{"compound": "PdTaNbS6", "system": "sheet, +6% uniaxial strain along a shortest lattice vector", "method": "PBE", "lattice constant a [Å]": 3.479, "lattice constant b [Å]": 18.13, "mean distance to the nearest neighbour [Å]": 2.426, "height between the outermost atoms [Å]": 3.618, "shortest distance from S to its first shell of neighbours [Å]": 2.339, "longest distance from S to its first shell of neighbours [Å]": 2.607}